First-principles data

compound; space group; case; functional; remark; result
amorphous SiO2 with 4.1 OH/nm²; -; "(benzene)(1,3-cyclohexadiene)ruthenium adsorbed on a full inhibitor layer of acetic acid (bound by AcOH + OH* → C2H3O2* + H2O; 3.4 per nm²), less one molecule per cell,, 1.45 nm² surface unit cell, gas-phase pressure of 10 Pa"; transition-state theory on rev-vdW-DF2//r2SCAN+rVV10; "not checked against measurements; one patch of a glass that a learned potential made; the slab has a lower form; with estimated vibrations"; log10 of the equilibrium fractional coverage by the intact molecule, ignoring reactions (250 °C) -8.3
monoclinic HfO2; P21/c; Si on Hf's site next to interstitial H, charge -1, C1 symmetry, local vibrational mode: the highest of 6, mainly a stretch of Si-H; HSE06 at r2SCAN's lattice; -; harmonic wavenumber 2735 cm-1
cyclo[C(C(CH2)(CH3))CHCHC(CH2)CHCH]* + O* → cyclo[C(C(CH)(CH3))CHCHC(CH2)CHCH]* + OH* on Ru(0001); -; -; rev-vdW-DF2; this method missed its lab check; activation barrier from the separately adsorbed reactants 1.55 eV
low-density amorphous InGaZnO4 (5.53 g/cm³); -; "O atom (neighbours Ga at 1.88 Å (which has 4 O), Zn at 2.00 Å (4 O), Zn at 2.13 Å (4 O), In at 2.26 Å (4 O); 3.31 Å from the defect) at an O vacancy (charge +1; the missing O was bonded to 2 In and 1 Ga; nearest metals In at 1.9 Å, In at 2.2 Å, Ga at 2.9 Å, Ga at 3.2 Å and Zn at 3.2 Å)"; HSE06 on r2SCAN geometries; "a learned potential made the glass; this form is never the stable one in HSE06"; "net s spin on the atom (in its PAW sphere) 0.006 electrons; net p spin on the atom (in its PAW sphere) 0.060 electrons"
Mo; Im-3m, cubic; sheared along [-1-11] on the (112) plane with hydrostatic pressure held at 8 GPa, remaining stresses relaxed, stress and strain referenced to the hydrostatically compressed crystal; r2SCAN; -; "strain enthalpy (at 1.4% shear strain) 1.4 meV/atom; strain enthalpy (at 3.5% shear strain) 8.6 meV/atom; strain enthalpy (at 7% shear strain) 34.3 meV/atom; strain enthalpy (at 10.5% shear strain) 75.1 meV/atom; strain enthalpy (at 14% shear strain) 128.0 meV/atom; strain enthalpy (at 17.5% shear strain) 187.8 meV/atom"
gaseous CCl⁻; -; triplet, anion of: chloromethylidyne radical; ωB97X-D3(BJ); -; C-Cl distance 1.859 Å
diamond cubic Si; Fd-3m, cubic; substitutional hafnium, at the chemical-potential limit giving the lowest formation energy, Δμ(Hf) = -1.72 eV, Δμ(Si) = 0 eV (elemental references); r2SCAN with HSE06 band edges; not checked against measurements; "formation energy with Fermi level at valence band top (charge +2) 3.73 eV; formation energy with Fermi level at valence band top (charge 0) 4.02 eV; formation energy with Fermi level at valence band top (charge -1) 5.84 eV; formation energy with Fermi level in mid gap 4.02 eV"
C2(ads) on Si-terminated MoSi2(112), tetragonal phase; -; -; rev-vdW-DF2; -; "shortest bond from adsorbate C to surface Si 1.80 Å; shortest bond from adsorbate C to surface Mo 2.16 Å; C-C bond length within the adsorbate 1.38 Å"